[r2SCAN] non-crystalline In–Ga–Zn oxide with [In]:[Ga]:[Zn] = 3:1:1, In atom (bonded to 6 O; to 5 O without the defect; 2.91 Å from the defect) at interstitial H (charge -1; as a hydroxyl; nearest metals Zn at 2.4 Å, Zn at 2.7 Å, In at 2.7 Å, In at 2.9 Å and In at 2.9 Å) (remark: such values missed their lab check, which had only other elements; a learned potential made the glass; metals trap two of the electrons, and in HSE06 such forms are almost never as stable as charge +1; includes a lasting rearrangement of the glass; the sign means little, as η is near 1): quadrupole coupling C_Q of ¹¹⁵In = -214 MHz, field-gradient asymmetry η = 0.92
[RPBE ΔSCF on r2SCAN+rVV10 geometries] Ir(111), with a quarter layer of O in fcc hollows (2×2), O atom (bonded to C and Ti) of intact adsorbed Ti(OMe)4, coverage 0.98 per nm² (remark: its lab check passed, but had no case like this; a bond of the surface opens): core-level O 1s binding energy (from the Fermi level, calibrated to one measured line) = 531.28 eV
[harmonic transition-state theory on optB88-vdW//rev-vdW-DF2] the reaction O3* → O2* + O* on Ru(0001) precovered with 5.9 Cl per nm², 1.02 nm² cell (remark: the same calculation in rev-vdW-DF2 missed its lab check on clean surfaces' barriers; no saddle, as the path falls straight to the products): log10 of the backward rate constant in s⁻¹ (300 °C, per site at unit coverages) = -10.9, log10 of the reaction probability per collision from the gas (300 °C, if the layer doesn't block it) = 0.0
[ωB97M-V/SMD//B3LYP-D4] second intermediate in the aqueous cleavage of the B-O bond of B(OH)F-OSi(OH)3 (a cluster model of borosilicate glass) by H3PO4, 3 further explicit waters, etchant at 1 mol/L, associative path; at this point: adduct: B-O Wiberg bond order (bond to the leaving group) = 0.59